| Formula | Symmetry | System | Method | Remark | Result |
|---|---|---|---|---|---|
| alpha-quartz SiO2 | P3221 | Sn on Si's site next to interstitial H, charge 0, spin 1/2, about C1 symmetry, nucleus: O with 2 Si at 1.62 Å, 3.4 Å from the atom with the most spin | HSE06 | - | isotropic ¹⁷O HFCC -7.48 MHz; electron–nuclear dipolar coupling constant T for ¹⁷O (A∥ = A_iso + 2T) -1.31 MHz; ¹⁷O quadrupolar coupling constant C_Q -5.34 MHz; EFG asymmetry parameter η 0.22; spin density integrated over the atom's Voronoi cell 0.019 electrons; s-projected spin magnetization within the atom's PAW sphere 0.001 electrons |
| CH₃ on the silicon-terminated IrSi(011) surface, Miller index referred to axes b < a < c | - | - | r2SCAN+rVV10//rev-vdW-DF2 | the same calculation in rev-vdW-DF2 missed its lab check on binding energies | harmonic free energy of adsorption at 10 Pa and 200 °C -1.48 eV; harmonic free energy of adsorption at 10 Pa and 300 °C -1.24 eV; harmonic free energy of adsorption at 10 Pa and 400 °C -1.01 eV |
| electron-attachment-induced cleavage of vapor-phase RuCl₂(OH) into neutral RuCl(OH) and the atomic chlorine anion | - | - | r2SCAN-D4//ωB97X-D3(BJ) | not checked against measurements; a ground state's spin is unsure | thermodynamic threshold energy at 0 K -0.55 eV |
| isolated neutral I–Bi atom pair | - | lowest electronic state found, spin-unrestricted | scalar-relativistic ωB97M-V | unlike r2SCAN's | number of unpaired electrons (n_α − n_β) at r = 0.6 Å 2; number of unpaired electrons (n_α − n_β) at r = 0.7 Å 6; number of unpaired electrons (n_α − n_β) at r = 0.9 Å 0.00 |